Formula & Case & Method & Remark & Phonon heat conductivity at a temperature of 200 K [W/(m K)] & Phonon heat conductivity at a temperature of 400 K [W/(m K)] & Phonon heat conductivity at a temperature of 600 K [W/(m K)] \\
\hline
4H-SiC & Mo substitutional on Si (Mo_Si), 4H structure, k site of the Si sublattice, charge state 0, 2S = 2, n_def = 1e20 cm⁻³, isotropic average & r²SCAN + T-matrix and Boltzmann transport & this method missed its lab check; leaves out scattering by the defect's spin or reorientation & 264 & 129 & 89.3 \\
cubic diamond (C) & Ni in an interstitial position (Ni_i), neutral point defects, number density 1·10²⁰ cm⁻³ & PBEsol (partly with r²SCAN force constants) + T-matrix and Boltzmann transport & the same calculation in r2SCAN missed its lab check; from a small supercell, whose images affect the defect strongly & 481 & 360 & 336 \\